When cubic BeTe(110) with an orthorhombic TaB(010) overlayer is calculated with r2SCAN+rVV10 (remark: this method failed a lab check: work of separation), the ideal work of separation is 2.53 J/m². We ran r2SCAN+rVV10 with HSE06 band edges on the cubic CdS(110)/tetragonal BaTiO3(100) interface and found that its valence-band edge of CdS above that of BaTiO3 is 1.56 eV and its conduction-band edge of CdS above that of BaTiO3 is 0.386 eV. We ran DFT (r2SCAN) on Ba2PbTiO6 in Fm-3m (partner: Ag(001)) and found that its r²SCAN adhesion energy per unit area on silver (001) is 1.20 J/m² and its ratio of work of adhesion to work of cohesion for the interface with Ag(001) (DFT-r2SCAN) is 0.60. We ran r2SCAN+rVV10 with HSE06 band edges on a Mo0.5W0.5Se2/PtS2 heterobilayer (remark: this method failed a lab check: barrier for holes) and found that its valence-band edge of PtS2 above that of Mo0.5W0.5Se2 is -1.38 eV. We ran HSE06 + spin-orbit coupling on Ge/Si on a (001) Si0.03125Ge0.96875 substrate and found that its conduction-band edge of Si above that of Ge is -0.764 eV, its valence-band edge of Ge above that of Si is 0.539 eV, its theoretical energy gap of Ge is 0.714 eV and its theoretical energy gap of Si is 0.489 eV. As measured, the interface of Ge with Si (amorphous) has a conduction band offset of 0.5 eV (Si's edge is the higher, film, a-Si/a-Ge, from optical gaps and measured zero valence offset). As measured, the interface of Si with Ge has a valence band offset of 0.4 eV (Ge's edge is the higher, (111) face, thin Si overlayer on (111) Ge, probably not pseudomorphic, photoemission spectroscopy). When P63/mmc Co(0001) on P63mc ZnO(0001)A is calculated with r2SCAN+rVV10, the minimum distance across the interface d_min is 1.91 Å and the interfacial dipole energy is -0.341 eV. When cubic Ni3Si(100) with a tetragonal Ta4N5(001) overlayer is calculated with r2SCAN+rVV10, the ideal work of separation is 3.51 J/m², the minimum distance across the interface d_min is 1.93 Å and the work function difference (Ta4N5 minus Ni3Si) is -2.09 eV. We ran r2SCAN+rVV10 on tetragonal MgSiAs2(101) with a cubic LiI(100) overlayer and found that its ideal work of separation is 0.288 J/m², its minimum distance across the interface d_min is 2.53 Å and its interfacial dipole energy is -0.923 eV. When cubic LiF(100) with a hexagonal CdS(10-10) overlayer is calculated with r2SCAN+rVV10, the ideal work of separation is 0.242 J/m², the minimum distance across the interface d_min is 2.40 Å and the interfacial dipole energy is 1.13 eV. When a cubic Au(100) contact to tetragonal ZnF2(110) is calculated with r2SCAN+rVV10 with HSE06 band edges (remark: this method failed a lab check: a barrier's change between two metals on one substrate), the n-type SBH is 1.33 eV and the p-type SBH is 4.83 eV. We ran r2SCAN+rVV10 with HSE06 band edges on the orthorhombic MoO3(100)/cubic TlBr(110) interface and found that its valence-band edge of MoO3 above that of TlBr is -3.16 eV and its conduction-band edge of MoO3 above that of TlBr is -1.81 eV. We ran r2SCAN+rVV10 on Fd-3m MgCu2(111) on Fm-3m NaBr(100) (remark: this method failed a lab check: work of separation) and found that its ideal work of separation is 0.487 J/m².